Calculated properties

| crystal | system | theory | remark | EFS − EIS [eV] |
|---|---|---|---|---|
| regular Hf-O bond near the a-HfO2/a-InGaZn4O7 interface | 1.7 Å into the amorphous HfO2 from interface 2, total charge 0, reaction: among the atoms of Hf-O + HF, a step that breaks In-F, Zn-F, Hf-O, Hf-O and O-H and forms Zn-O, O-H, Hf-F and Hf-F | r2SCAN+rVV10 | one path at one site in one model; may include a change elsewhere in the stack; not checked against measurements | 0.97 |
| Ga dangling bond back-bonded to three N atoms near the interface of Si3N4 on the polar faces of GaN | 0.6 Å into the GaN from interface 1, the Ga face, (0001), of GaN against Si3N4, total charge 0, reaction: among the atoms of Ga-H + HF, a step that breaks Ga-H, Ga-F, Si-F and N-H and forms Ga-F and H-H | r2SCAN+rVV10 | one path at one site in one model; not checked against measurements | 0.46 |
| an O vacancy near the interface of amorphous HfO2 on amorphous InGaZnO4 | 6.7 Å into the amorphous InGaZnO4 from interface 2, total charge +2, reaction: H in the O vacancy + H on a nearby anion → the vacancy + H2 | r2SCAN meta-GGA | one path at one site in one model; the H2 is bound to the site; the end is hardly a minimum; the reactants have a lower arrangement; not checked against measurements | 1.17 |
| trivalent Si center back-bonded to two Si atoms and one O atom near the Si(001)/SiO2 interface | 1.2 Å into the Si from interface 1, total charge 0, reaction: Si• + HCl → Si-Cl + H | HSE06 hybrid DFT | one path at one site in one model; the released atom ends up bonded, not free; an end point may not be fully relaxed; the path dips below its start; the path dips below its end; not checked against measurements | -0.86 |